DFT results

We ran r²SCAN+rVV10 on the Ta_i defect in Bi3SbTe6 (R-3m) (alloy with ordered site occupancies) (remark: this charge state isn't settled) and found that its Bader charge of the Ta atom (defect charge +3) is 1.35 e and its Bader charge of the Ta atom (defect charge +2) is 1.26 e.